First-principles data

BeCaGe (P-6m2)
functional: r2SCAN meta-GGA
formation energy from the elements: -0.5 eV/atom

BiHf4N2 (R-3m)
functional: HSE06+D3
formation energy from the elements: -1.1 eV/atom

La8Sn4O3 (P4mm)
functional: r2SCAN meta-GGA
formation energy from the elements: -1.8 eV/atom

Cu3CsSe2 (C2/m)
functional: r²SCAN+rVV10
formation energy from the elements: -0.5 eV/atom

GeS (R-3m)
functional: r²SCAN+D4
formation energy from the elements: -0.3 eV/atom
measured: GeS (Pnma): formation enthalpy = -69 kJ/mol (298 K)

VCoB3 (Cmcm)
functional: r2SCAN meta-GGA
formation energy from the elements: -0.6 eV/atom

Fe2Se3S (P21)
functional: r²SCAN+rVV10
formation energy from the elements: -0.4 eV/atom

TbCsO2 (P63/mmc)
functional: r²SCAN+rVV10
formation energy from the elements: -3.0 eV/atom

InZnGeAs3 (C2221)
functional: r²SCAN+rVV10
formation energy from the elements: -0.2 eV/atom

Ga8Ge2As8H9Cl8F (P3m1)
functional: r²SCAN+rVV10
formation energy from the elements: -0.6 eV/atom

BiTcNbLi (F-43m)
functional: HSE06 hybrid DFT
formation energy from the elements: -0.1 eV/atom

MoPO4N (P4/n)
functional: r²SCAN+rVV10
formation energy from the elements: -1.9 eV/atom